First-principles data

Cobalt on the gallium site in wurtzite GaN (space group P6_3mc, #186) (M_tot = 4 μ_B at q = 0, M_tot = 3 μ_B at q = -1) was studied in HISS (remark: such barriers missed their lab check, and real ones can be far lower), where its classical electron capture barrier at charge 0 from the configuration coordinate diagram equals 1.91 eV, its Marcus electron-capture barrier, q = 0 equals 1.68 eV and its Marcus-theory energy barrier to hole capture, initial charge -1 equals 0.37 eV.
Within DD-r2SCAN, nitrogen on the oxygen site in baddeleyite-type HfO2 (at the O site with 3 Hf neighbors (average distance 2.08 Å), spin moment 1 μB in the +2 charge state and 0 μB in the +1 charge state, with the +1 charge state in a metastable structure) (remark: it has rearranged away from the named sites; one charge is never the lowest (negative U); the host also self-traps holes; from an extrapolated curve; such barriers missed their lab check, and real ones can be far lower) is found to have a hole capture barrier Eb (classical, CCD, initial charge state q = +1) of 0.10 eV.
A zirconium interstitial in diamond cubic Si (space group Fd-3m, #227) (M_tot = 2 μ_B at q = +2, M_tot = 3 μ_B at q = +1) was studied in DD-r2SCAN (remark: the spin is unsure; from an extrapolated curve; such barriers missed their lab check, and real ones can be far lower), where its hole capture barrier Eb (classical, CCD, initial charge state q = +1) equals 0.07 eV.
Within r²SCAN, calcium on the zirconium site in monoclinic ZrO2 (M_tot = 1 μ_B at q = -1, M_tot = 0 μ_B at q = -2) (remark: one charge is never the lowest (negative U); such barriers missed their lab check, and real ones can be far lower) is found to have a classical electron capture barrier at charge -1 from the configuration coordinate diagram of 1.77 eV.
Antisite silicon on the nitrogen sublattice in beta-Si3N4 (N site with 3 Si ligands, mean bond length 1.73 Å, net spin moment 1 μB when the charge is +2 and 0 μB when it is +1) was studied in DD-r2SCAN (remark: such barriers missed their lab check, and real ones can be far lower), where its hole capture barrier Eb (classical, CCD, initial charge state q = +1) equals 0.00 eV and its Marcus-theory energy barrier to hole capture, initial charge +1 equals 0.00 eV.
Iridium on the gallium site in indium gallium zinc oxide (InGaZnO4) (space group P2/m, #10) (cation-ordered structure, total magnetic moment 1 μB for q = +1 and 2 μB for q = 0) was studied in DD-r2SCAN (remark: a lower electronic state was found; from an extrapolated curve; such barriers missed their lab check, and real ones can be far lower), where its classical electron capture barrier at charge +1 from the configuration coordinate diagram equals 0.01 eV.
Manganese on the silicon site in 4H-SiC (quasi-cubic Si site, spin moment 3 μB in charge state 0 and 4 μB in charge state -1) was studied in HSE (remark: from an extrapolated curve; such barriers missed their lab check, and real ones can be far lower), where its classical electron capture barrier at charge 0 from the configuration coordinate diagram equals 0.98 eV and its hole capture barrier Eb (classical, CCD, initial charge state q = -1) equals 1.18 eV.
Fe on Al's site in alpha-Al2O3 (space group R-3c) (net spin 2 μB at charge +1 and 3 μB at charge 0, in a metastable form at charge 0) was studied in DD-r2SCAN (remark: a lower electronic state was found; such barriers missed their lab check, and real ones can be far lower), where its hole capture barrier Eb (classical, CCD, initial charge state q = 0) equals 0.40 eV and its Marcus-theory energy barrier to hole capture, initial charge 0 equals 0.24 eV.
Within HISS, selenium on the oxygen site in α-quartz SiO2 (M_tot = 2 μ_B at q = +2, M_tot = 1 μ_B at q = +1, metastable state at q = +2) (remark: the carrier changes its orbital on the way; one vibration describes it poorly; such barriers missed their lab check, and real ones can be far lower) is found to have a hole capture barrier Eb (classical, CCD, initial charge state q = +1) of 0.30 eV and a Marcus-theory energy barrier to hole capture, initial charge +1 of 0.03 eV.
Mn on Ga's site in beta-Ga2O3 (space group C2/m) (on the Ga site with 6 O neighbours at a mean 2.00 Å, net spin 3 μB at charge +1 and 4 μB at charge 0) was studied in DD-r2SCAN (remark: from an extrapolated curve; such barriers missed their lab check, and real ones can be far lower), where its classical electron capture barrier at charge +1 from the configuration coordinate diagram equals 0.54 eV.
Within r²SCAN, silicon on the nitrogen site in w-AlN (M_tot = 2 μ_B at q = +1, M_tot = 1 μ_B at q = 0) (remark: from an extrapolated curve; such barriers missed their lab check, and real ones can be far lower) is found to have a classical electron capture barrier at charge +1 from the configuration coordinate diagram of 2.40 eV and a hole capture barrier Eb (classical, CCD, initial charge state q = 0) of 0.49 eV.
Cu on In's site in bixbyite In2O3 (space group Ia-3) (on the In site with 6 O neighbours at a mean 2.18 Å, net spin 2 μB at charge 0 and 1 μB at charge -1, in a metastable form at charge -1) was studied in DD-r2SCAN (remark: from an extrapolated curve; such barriers missed their lab check, and real ones can be far lower), where its classical electron capture barrier at charge 0 from the configuration coordinate diagram equals 0.02 eV.
Within HSE, a vacancy of O in HfSiO4 (space group I41/amd) (net spin 1 μB at charge -1 and 0 μB at charge -2) (remark: one charge is never the lowest (negative U); the spin is unsure; a lower electronic state was found; such barriers missed their lab check, and real ones can be far lower) is found to have a classical electron capture barrier at charge -1 from the configuration coordinate diagram of 0.00 eV and a Marcus electron-capture barrier, q = -1 of 0.00 eV.
A gallium vacancy defect in zinc-blende GaAs (space group F-43m, #216) (M_tot = 3 μ_B at q = 0, M_tot = 2 μ_B at q = -1) was studied in r²SCAN (remark: the spin is unsure; the carrier changes its orbital on the way; from an extrapolated curve; such barriers missed their lab check, and real ones can be far lower), where its classical electron capture barrier at charge 0 from the configuration coordinate diagram equals 0.45 eV, its Marcus electron-capture barrier, q = 0 equals 0.63 eV, its hole capture barrier Eb (classical, CCD, initial charge state q = -1) equals 0.03 eV and its Marcus-theory energy barrier to hole capture, initial charge -1 equals 0.04 eV.